Co6CuAg in Pmm2 (at 10 GPa) was studied in PBEsol, where its density of states within about 0.2 eV of the Fermi level equals 0.974 states/eV per atom, its spin polarisation near the Fermi level equals -68.61 % and its largest spin moment on one atom equals 1.732 μB.
Within r2SCAN, RuCoNiAl3 in P-3m1 (P-3m1 order with 100% unlike pairs) is found to have a formation energy of -0.68 eV/atom.
Within r2SCAN, In2Al4PSb5 in P3m1 is found to have an onset of strong absorption (10 per μm) of 2.346 eV, a reflectance at 589 nm of 35.58 %, a refractive index at 589 nm of 3.939, an extinction coefficient at 589 nm of 0.251, a refractive index at 193 nm of 0.935 and an extinction coefficient at 193 nm of 2.339.
AlLa4O12Y3 in P-1, no. 2 (under biaxial strain of +2.4% in the (100) plane) was studied in GW (G0W0@HSE06), where its computed band gap equals 6.45 eV.
Within PBEsol, Ag2AsCl6K in R-3, no. 148 (remark: doubtful) is found to have a hole mass (harmonic mean over directions) of 2.598 m_e.
Within optB86b-vdW, AsCe2Cl2I in P4mm, no. 99 is found to have a computed band gap of 0.00 eV.
CMg2NSn4 in P-3m1, no. 164 was studied in LDA, where its density of states within about 0.2 eV of the Fermi level equals 0.399 states/eV per atom.
Within HSE03+SOC, Co2RuSi4W2 in P3m1, no. 156 is found to have a computed band gap of 0.31 eV.